SnSiO4(110) slab [No. 20], 10.2 Å film; GGA-PBEsol; mean distance to the nearest neighbour 1.698 Å; distance between the film's outermost nuclei 7.846 Å; shortest distance between two atoms 1.604 Å
AgCuNiSn(110) slab [No. 216], 4.4 Å film; GGA-PBE; mean distance to the nearest neighbour 2.618 Å; distance between the film's outermost nuclei 2.911 Å; shortest distance between two atoms 2.584 Å